r2SCAN+D3(BJ) predicts that a neutral Zr-on-Ca antisite defect in CaY2ZrP4 (P2/m) (32-atom cell, μi = μi(pure element)) has a defect formation energy of -1.0 eV.

DFT (LDA) gives a neutral Ga-on-Au antisite defect (site 2 of 4) in Au4Ga3Sn3 (P3m1) (40-atom cell, μi = μi(pure element)) (remark: doubtful: it includes the strain energy of another functional's geometry) a defect formation energy of 0.4 eV.

DFT-PBEsol predicts that a neutral missing Cl atom in Cs2TlTiCl6 (R-3) (30-atom cell, μi = μi(pure element)) has a defect formation energy of 3.0 eV.

DFT-PBEsol gives a neutral Fe-on-Co antisite (site 3 of 3) in Fe13Co3 (P4/mmm) (32-atom cell, Fe-rich) a defect formation energy of 0.0 eV.